With r2SCAN, we obtain for Zr4NbN5 (space group #166) a calculated density of 7.439 g/cm³, a mean nearest-neighbour (NN) spacing of 2.269 Å, an a-axis length of 3.222 Å, a unit-cell parameter c of 39.32 Å and a Zr-site bond length averaged over the 6 nearest neighbours of 2.283 Å.

Calculations on PbMgS2 (space group #156) with r2SCAN yield a calculated density of 4.359 g/cm³, a mean nearest-neighbour (NN) spacing of 2.544 Å, an a-axis length of 4.081 Å, a unit-cell parameter c of 7.808 Å and a Mg-site bond length averaged over the 4 nearest neighbours of 2.470 Å.

With PBEsol, we obtain for Zr3Nb2Al3 (space group #193) a calculated density of 5.977 g/cm³, a mean nearest-neighbour (NN) spacing of 2.778 Å, an a-axis length of 8.118 Å, a unit-cell parameter c of 5.261 Å and a Zr-site bond length averaged over the 15 nearest neighbours of 3.203 Å.

Calculations on cubic aluminum phosphide (+0.75% [001] uniaxial strain) with LDA yield a calculated density of 2.382 g/cm³, a mean nearest-neighbour (NN) spacing of 2.359 Å, a shortest Al nearest-neighbour distance of 2.359 Å, a largest Al–ligand distance in the first coordination shell of 2.359 Å and a mean transverse strain ε_trans of -0.254 %. Experimentally, unstrained AlP (F-43m) has a density of 2.42 g/cm³.

With PBEsol, we obtain for magnesium aluminate spinel a calculated density of 3.549 g/cm³, a mean nearest-neighbour (NN) spacing of 1.926 Å, an a-axis length of 8.106 Å and a Mg-site bond length averaged over the 4 nearest neighbours of 1.944 Å. Measurements on MgAl2O4 (Fd-3m) find a density of 3.55 g/cm³ (spinel, specific gravity of mineral) and a = 8.083 Å (face-centred cubic).

Calculations on LuTaO4 (space group P-4m2) with r2SCAN yield a calculated density of 10.38 g/cm³, a mean nearest-neighbour (NN) spacing of 2.077 Å, an a-axis length of 3.550 Å, a unit-cell parameter c of 5.328 Å and a Lu-site bond length averaged over the 4 nearest neighbours of 2.144 Å. Measurements on LuTaO4 (phase not stated) find a density of 9.75 g/cm³.

Calculations on ordered AuCl0.5I0.5 (space group #38) with rev-vdW-DF2 yield a calculated density of 9.982 g/cm³, a mean nearest-neighbour (NN) spacing of 2.738 Å, an a-axis length of 3.969 Å, a unit-cell parameter b of 4.411 Å, a unit-cell parameter c of 10.57 Å and a mean first-shell distance at the Au site of 2.979 Å.

With PBE, we obtain for calcite-type cadmium carbonate a calculated density of 4.772 g/cm³, a mean nearest-neighbour (NN) spacing of 1.504 Å, an a-axis length of 4.998 Å, a unit-cell parameter c of 16.64 Å and a Cd-site bond length averaged over the 6 nearest neighbours of 2.335 Å. In the lab, CdCO3 (R-3c) shows a density of 4.96 g/cm³ and a = 4.96, c = 16.33 Å (G0_1 type).

With PBE+D3(BJ), we obtain for VSnSe4 (space group #164) a calculated density of 6.003 g/cm³, a mean nearest-neighbour (NN) spacing of 2.613 Å, an a-axis length of 3.650 Å, a unit-cell parameter c of 11.64 Å and a V-site bond length averaged over the 6 nearest neighbours of 2.544 Å.

With PBE, we obtain for BiIn2GaO6 (space group R3) a calculated density of 7.663 g/cm³, a mean nearest-neighbour (NN) spacing of 2.104 Å, an a-axis length of 5.574 Å, a unit-cell parameter c of 14.60 Å and a Bi-site bond length averaged over the 6 nearest neighbours of 2.390 Å.

With PBEsol, we obtain for TaSnSi8C10 (space group #160) a calculated density of 4.765 g/cm³, a mean nearest-neighbour (NN) spacing of 1.907 Å, an a-axis length of 3.151 Å, a unit-cell parameter c of 78.35 Å and a Ta-site bond length averaged over the 4 nearest neighbours of 2.057 Å.

With PBE, we obtain for Ga5AlAs3Sb3 (space group P3m1) a calculated density of 4.978 g/cm³, a mean nearest-neighbour (NN) spacing of 2.555 Å, an a-axis length of 4.221 Å, a unit-cell parameter c of 20.88 Å and an As-site bond length averaged over the 4 nearest neighbours of 2.541 Å.